* amorphous Si3N4 with surface densities of 4.3 NH2 and 4.3 NH per nm², reaction RuO4 → RuO4* (in which the surface's Si-N bond parts) at a full inhibitor layer of pivalic acid (bound by tBuCOOH + NH2* → C5H9O2* + NH3; 3.4 per nm²), 1.16 nm² cell, gas at 10 Pa: transition-state theory on r2SCAN+rVV10 (remark: not checked against measurements; a structure isn't fully relaxed; from a constrained structure, not a true saddle; its edge-sharing tetrahedra may be unusually reactive; its electronic state is in doubt; one patch of a glass that a learned potential made; other bonds change too; the slab has a lower form; with estimated vibrations) log10 of the frequency factor for reaction of the adsorbed molecule in s⁻¹ at 250 °C 12.3, log10 of the rate constant from the adsorbed state in s⁻¹ at 250 °C -25.3
* SiOCH model surface of methylated a-SiO2 (2.8 Si-CH3/nm², 1.4 OH/nm²), reaction O-[C3H9Si]* + RuCpEt(CO)2 → O-Ru(C5H5)(CO)2* + [C3H9Si]Et (RuCpEt(CO)2 = dicarbonyl(cyclopentadienyl)(ethyl)ruthenium) at a full inhibitor layer of (dimethylamino)trimethylsilane (bound by SiMe3(NMe2) + H* → SiC3H9* + C2H7N; 0.7 per nm²), 1.45 nm² cell, gas at 10 Pa: transition-state theory on r2SCAN+rVV10 (remark: not checked against measurements; a higher saddle may lie on the way; a spectator ligand has slipped on or left its metal; one patch of a glass that a learned potential made; the slab may have a lower form; with estimated vibrations) log10 of the frequency factor for reaction of the adsorbed molecule in s⁻¹ at 250 °C 12.4, log10 of the rate constant from the adsorbed state in s⁻¹ at 250 °C -22.1
* amorphous Al2O3 with 7.2 OH per nm², reaction O-H* + Mo(NMe2)4 → O-Mo(NMe2)3* + HNMe2 (Mo(NMe2)4 = tetrakis(dimethylamido)molybdenum) at a full inhibitor layer of aniline (bound by aniline + OH* → C6H6N* + H2O; 4.5 per nm²), less one molecule per cell,, 1.11 nm² cell, gas at 10 Pa: transition-state theory on r2SCAN+rVV10 (remark: not checked against measurements; from a constrained structure, not a true saddle; one patch of a glass that a learned potential made; the slab has a lower form; with estimated vibrations) log10 of the frequency factor for reaction of the adsorbed molecule in s⁻¹ at 250 °C 9.4, log10 of the rate constant from the adsorbed state in s⁻¹ at 250 °C -36.6
* bare Ru(0001), reaction [C5H6O2]H* + Ru(EtCp)(NC4H4) → [C5H6O2]Ru(NC4H4)* + EtCpH (Ru(EtCp)(NC4H4) = (ethylcyclopentadienyl)(pyrrolyl)ruthenium) at a full inhibitor layer of acetylacetone (enol) (bound by Hacac → C5H7O2* + ½ H2; 2.5 per nm²), 1.57 nm² cell, gas at 10 Pa: transition-state theory on r2SCAN+rVV10 (remark: not checked against measurements; from a constrained structure, not a true saddle; with estimated vibrations) log10 of the frequency factor for reaction of the adsorbed molecule in s⁻¹ at 250 °C 12.9, log10 of the rate constant from the adsorbed state in s⁻¹ at 250 °C -24.3
* bare W(110) slab, reaction HfCp(NMe2)3 → Hf(C5H5)(NMe2)2* + NMe2* (HfCp(NMe2)3 = (cyclopentadienyl)tris(dimethylamido)hafnium) at a full inhibitor layer of ethanethiol (bound by EtSH → C2H5S* + ½ H2; 6.1 per nm²), less one molecule per cell,, 1.48 nm² cell, gas at 10 Pa: transition-state theory on r2SCAN+rVV10 (remark: not checked against measurements; from a constrained structure, not a true saddle; the inhibitors move aside, over an unknown barrier; with estimated vibrations) log10 of the frequency factor for reaction of the adsorbed molecule in s⁻¹ at 250 °C 8.2, log10 of the rate constant from the adsorbed state in s⁻¹ at 250 °C -23.5
* OH-terminated amorphous HfO2 (6.7 OH nm⁻²), reaction O-H* + Hf(NMe2)4 → O-Hf(NMe2)3* + HNMe2 (Hf(NMe2)4 = tetrakis(dimethylamido)hafnium) at a full inhibitor layer of benzenethiol (bound by PhSH + OH* → C6H5S* + H2O; 4.2 per nm²), 1.19 nm² cell, gas at 10 Pa: transition-state theory on r2SCAN+rVV10 (remark: not checked against measurements; from a constrained structure, not a true saddle; one patch of a glass that a learned potential made; with estimated vibrations) log10 of the frequency factor for reaction of the adsorbed molecule in s⁻¹ at 250 °C 9.9, log10 of the rate constant from the adsorbed state in s⁻¹ at 250 °C -19.1
* bare Cu(111) slab, reaction Hf(NMe2)4 → Hf(NMe2)3* + NMe2* (Hf(NMe2)4 = tetrakis(dimethylamido)hafnium) at a full inhibitor layer of HCOOH (bound by HCOOH → CHO2* + ½ H2; 6.7 per nm²), 1.48 nm² cell, gas at 10 Pa: transition-state theory on r2SCAN+rVV10 (remark: not checked against measurements; a lower path may exist; the inhibitors move aside, over an unknown barrier; with estimated vibrations) log10 of the frequency factor for reaction of the adsorbed molecule in s⁻¹ at 250 °C 13.1, log10 of the rate constant from the adsorbed state in s⁻¹ at 250 °C 7.0
* Si(100)-(2×1), with one H on each dimer atom, reaction Si-H* + Hf(NMe2)4 → Si-Hf(NMe2)3* + HNMe2 (Hf(NMe2)4 = tetrakis(dimethylamido)hafnium) at a full inhibitor layer of butylphosphonic acid (bound by BuPO3H2 + H* → PC4H10O3* + H2; 5.1 per nm²), 1.18 nm² cell, gas at 10 Pa: transition-state theory on r2SCAN+rVV10 (remark: not checked against measurements; a surface atom is drawn up, over an unknown barrier; from a constrained structure, not a true saddle; its electronic state is in doubt; other bonds change too; with estimated vibrations) log10 of the frequency factor for reaction of the adsorbed molecule in s⁻¹ at 250 °C 9.9, log10 of the rate constant from the adsorbed state in s⁻¹ at 250 °C -52.8
* clean (100) surface of TiN, reaction imidazole → C3H3N2* + H* (by C-H scission, with the H going to the surface's N), 1.16 nm² cell, gas at 10 Pa: transition-state theory on r2SCAN+rVV10 (remark: this method missed its lab check on sticking probabilities; its electronic state is in doubt; with estimated vibrations) log10 of the frequency factor for reaction of the adsorbed molecule in s⁻¹ at 250 °C 12.5, log10 of the rate constant from the adsorbed state in s⁻¹ at 250 °C 3.2
* bare Mo(110) slab, reaction Mo(CO)6 → Mo(CO)5* + CO* at a full inhibitor layer of 2,2,6,6-tetramethyl-3,5-heptanedione (enol) (bound by Hthd → C11H19O2* + ½ H2; 1.3 per nm²), less one molecule per cell,, 1.54 nm² cell, gas at 10 Pa: transition-state theory on r2SCAN+rVV10 (remark: not checked against measurements; from a constrained structure, not a true saddle; with estimated vibrations) log10 of the frequency factor for reaction of the adsorbed molecule in s⁻¹ at 250 °C 13.1, log10 of the rate constant from the adsorbed state in s⁻¹ at 250 °C 12.3
* hydroxylated m-ZrO2(-111) slab carrying 4.5 bridging OH per nm², reaction O-[C4H12NSi]* + HfCl4 → O-HfCl3* + [C4H12NSi]Cl* at a full inhibitor layer of bis(dimethylamino)dimethylsilane (bound by SiMe2(NMe2)2 + H* → SiC4H12N* + C2H7N; 2.3 per nm²), less one molecule per cell,, 1.33 nm² cell, gas at 10 Pa: transition-state theory on r2SCAN+rVV10 (remark: not checked against measurements; with estimated vibrations) log10 of the frequency factor for reaction of the adsorbed molecule in s⁻¹ at 250 °C 13.1, log10 of the rate constant from the adsorbed state in s⁻¹ at 250 °C -11.0